Computed values

Formula & Symmetry & lab value & Theory & Remark & Result \\
\hline
GeRuSiO$_{6}$ & P2$_{1}$ & - & r²SCAN & - & largest site-resolved magnetic moment 1.08 Bohr magnetons; magnetization 0.00 T; spin polarization ratio at the Fermi energy (absolute value) 0.00 % \\
La$_{2}$VTe$_{5}$ & P1 & - & r²SCAN+rVV10 & the magnetic order is undecided & largest site-resolved magnetic moment 2.34 Bohr magnetons; magnetization 0.08 T; spin polarization ratio at the Fermi energy (absolute value) 28 %; energy by which FM order is favored over the best competing order -24 meV per magnetic atom \\
Ti2CuSn & Cmmm & - & r²SCAN & the magnetic order is undecided & largest site-resolved magnetic moment 0.51 Bohr magnetons; magnetization 0.00 T; spin polarization ratio at the Fermi energy (absolute value) 0.00 %; energy by which FM order is favored over the best competing order -1 meV per magnetic atom \\
V3Sn & Pm-3n & - & r²SCAN & - & largest site-resolved magnetic moment 1.51 Bohr magnetons; magnetization 0.00 T; spin polarization ratio at the Fermi energy (absolute value) 0.00 %; energy by which FM order is favored over the best competing order -56 meV per magnetic atom \\
L21 Rh$_{2}$MnSi & - & - & r²SCAN & - & largest site-resolved magnetic moment 3.82 Bohr magnetons; magnetization 1.11 T; spin polarization ratio at the Fermi energy (absolute value) 85 %; energy by which FM order is favored over the best competing order 96 meV per magnetic atom \\
FeBi$_{3}$ & Pnma & - & r²SCAN+rVV10 & - & largest site-resolved magnetic moment 2.50 Bohr magnetons; magnetization 0.00 T; spin polarization ratio at the Fermi energy (absolute value) 0.00 %; energy by which FM order is favored over the best competing order -10 meV per magnetic atom \\
bismuth ferrite & P6$_{3}$cm & BiFeO3 (R3c): ordered moment 3.75 μB (for Fe), saturation magnetisation 0.03213 T (298 K, weak ferromagnetism of thin film, fields up to 10 kOe, VSM) & r²SCAN+rVV10 & - & largest site-resolved magnetic moment 3.67 Bohr magnetons; magnetization 0.00 T; energy by which FM order is favored over the best competing order -214 meV per magnetic atom \\
GeSe$_{3}$ & C2/m & - & r²SCAN+rVV10 & - & largest site-resolved magnetic moment 0.38 Bohr magnetons; magnetization 0.00 T; energy by which FM order is favored over the best competing order -4 meV per magnetic atom \\
orthorhombic CaVO$_{3}$ & - & - & r²SCAN & - & largest site-resolved magnetic moment 0.82 Bohr magnetons; magnetization 0.22 T; spin polarization ratio at the Fermi energy (absolute value) 100 %; energy by which FM order is favored over the best competing order 12 meV per magnetic atom \\
K$_{2}$CoO$_{3}$ & Cmcm & - & r²SCAN & - & largest site-resolved magnetic moment 2.75 Bohr magnetons; magnetization 0.00 T; energy by which FM order is favored over the best competing order -390 meV per magnetic atom \\
Y$_{2}$Fe$_{8}$Os$_{3}$Be$_{6}$ & R-3m & - & r²SCAN & - & largest site-resolved magnetic moment 2.72 Bohr magnetons; magnetization 0.95 T; spin polarization ratio at the Fermi energy (absolute value) 31 %; energy by which FM order is favored over the best competing order 30 meV per magnetic atom \\
Mg$_{3}$CrRu$_{2}$ & I-4m2 & - & r²SCAN & - & largest site-resolved magnetic moment 2.07 Bohr magnetons; magnetization 0.00 T; spin polarization ratio at the Fermi energy (absolute value) 0.00 %; energy by which FM order is favored over the best competing order -36 meV per magnetic atom \\
FeSiP$_{3}$O$_{11}$ & R-3c & - & r²SCAN+U & - & largest site-resolved magnetic moment 4.11 Bohr magnetons; magnetization 0.00 T; energy by which FM order is favored over the best competing order -2 meV per magnetic atom \\
HfNbNi$_{2}$ & R3m & - & r²SCAN & the magnetic order is undecided & largest site-resolved magnetic moment 0.14 Bohr magnetons; magnetization 0.02 T; spin polarization ratio at the Fermi energy (absolute value) 0.00 %; energy by which FM order is favored over the best competing order 1 meV per magnetic atom \\
Fe$_{6}$Pd & C2/m & - & r²SCAN & - & largest site-resolved magnetic moment 3.00 Bohr magnetons; magnetization 2.31 T; spin polarization ratio at the Fermi energy (absolute value) 39 %; energy by which FM order is favored over the best competing order 128 meV per magnetic atom \\
ZnGeC & P1 & - & r²SCAN & the magnetic order is undecided & largest site-resolved magnetic moment 0.22 Bohr magnetons; magnetization 0.01 T; spin polarization ratio at the Fermi energy (absolute value) 0.00 % \\
CaCr6Sn & Pmma & - & r²SCAN & - & largest site-resolved magnetic moment 2.99 Bohr magnetons; magnetization 0.00 T \\
Ti$_{4}$CoIr & P3m1 & - & r²SCAN & the magnetic order is undecided & largest site-resolved magnetic moment 1.38 Bohr magnetons; magnetization 0.25 T; spin polarization ratio at the Fermi energy (absolute value) 59 %; energy by which FM order is favored over the best competing order -1 meV per magnetic atom \\
Ti$_{2}$RuO$_{6}$ & P-42$_{1}$m & - & r²SCAN & - & largest site-resolved magnetic moment 1.07 Bohr magnetons; magnetization 0.00 T; spin polarization ratio at the Fermi energy (absolute value) 0.00 % \\
MnFeB & P4/mbm & - & r²SCAN & - & largest site-resolved magnetic moment 2.75 Bohr magnetons; spin polarization ratio at the Fermi energy (absolute value) 21 %; energy by which FM order is favored over the best competing order 52 meV per magnetic atom \\
Mn(NH$_{2}$)$_{2}$ & P4$_{2}$/nmc & - & r²SCAN+rVV10 & - & largest site-resolved magnetic moment 3.95 Bohr magnetons; magnetization 0.00 T; energy by which FM order is favored over the best competing order -151 meV per magnetic atom \\
HfNbSe$_{4}$ & P3m1 & - & r²SCAN+rVV10 & the magnetic order is undecided & largest site-resolved magnetic moment 0.60 Bohr magnetons; magnetization 0.07 T; spin polarization ratio at the Fermi energy (absolute value) 66 %; energy by which FM order is favored over the best competing order 0.0 meV per magnetic atom \\
ZrRuF8 & P2/m & - & r²SCAN+rVV10 & the magnetic order is undecided & largest site-resolved magnetic moment 1.06 Bohr magnetons; magnetization 0.18 T; energy by which FM order is favored over the best competing order -1 meV per magnetic atom \\
FeTiSnO$_{6}$ & P2 & - & r²SCAN+U+rVV10 & - & largest site-resolved magnetic moment 3.94 Bohr magnetons; magnetization 0.00 T; energy by which FM order is favored over the best competing order -113 meV per magnetic atom \\